Computed values

According to HSE06 hybrid DFT, a (010)-oriented BaPtBi3 surface (No. 31) (t_film = 19.6 Å) has a work function of 3.22 eV.
According to WC, Na5HCl4 (I4/mmm) has a volume of 21.3 Å³ per atom.
According to MACE-MPA-0 (machine-learned potential), a neutral Ca-on-Ba antisite in BaSrCa2Pt (P4/mmm) (30-atom cell, from the pure elements) has a formation energy of 0.02 eV.
At the HSE06 hybrid DFT level, a (100) film of Ca3Mg2Zn2 (about 11 Å thick (on the ordered crystal's own axes)) shows a density of states within about 0.2 eV of the Fermi level of 0.648 states/eV per atom.